DFT results

Calculations on the Ti8Ta (110) surface (#139) (12.2 Å slab) with MS-PBEl (remark: doubtful: it includes the strain energy of another functional's geometry) yield a surface energy of 1.7 J/m². Calculations on a neutral vacant Sr site (VSr) in Sr2HFCl2 (#115) (24-site supercell) with HSE06 yield a calculated widest gap near the Fermi level of 2.788 eV, a calculated gap between filled and empty levels of 2.788 eV and a net spin moment of the cell of 2 μB. Calculations on a sheet of Ga8Te3Se5 (#8) (2 monolayers) with HISS (remark: doubtful) yield an electron affinity of 3.9 eV. Calculations on the K2VBr6 (111) surface (#225) (11.7 Å slab) with PBEsol yield a density of states within about 0.2 eV of the Fermi level of 0.714 states/eV per atom, a spin polarisation near the Fermi level of 100 % and a largest spin moment on one atom of 1.052 μB. Calculations on TiIr2RhAl4 (#166) with PET-OMat-S (machine-learned potential) (remark: not the ground state) yield a shear modulus (Hill average) of 59.25 GPa, a Young's modulus (Hill average) of 159.6 GPa, an elastic constant C11 of 281.4 GPa, an elastic constant C12 of 140.1 GPa, an elastic constant C13 of 108.2 GPa and an elastic constant C33 of 284.2 GPa. Calculations on Sb on the Ge site (SbGe) (site 1 of 3) in Ge5Te6 (#12) (1-in-15 replacement) with LDA yield a density of states within about 0.4 eV of the Fermi level of 0.506 states/eV per atom. With r2SCAN, we obtain for Mg4RhAu (#10) a volume of 18 Å³ per atom. Calculations on MnRh6Cd3In2 (Cmmm) with r2SCAN yield a volume of 16 Å³ per atom. With PBEsol, we obtain for the (001) face of SrPO3F (strontium monofluorophosphate) (#14) (3.4 Å slab) a surface energy of 0.3 J/m². Calculations on the Zr2NiZn3 (10-10) surface (#194) (8.8 Å slab) with PBEsol yield a surface energy of 1.8 J/m². Calculations on MgHfN2 (#156) with HSE06 (remark: doubtful) yield a mean electron mass of 0.74 electron masses. Calculations on Ti5Si4 (#92) with N12 yield a density of states within about 0.4 eV of the Fermi level of 0.675 states/eV per atom.